Calculated properties

* trigonal CsScHgBr6 [P312], at 1 GPa: rMS-RPBEl volume per atom 39.9 Å³ per atom
* Tl2Au2Se3S [Amm2]: HISS volume per atom 27.3 Å³ per atom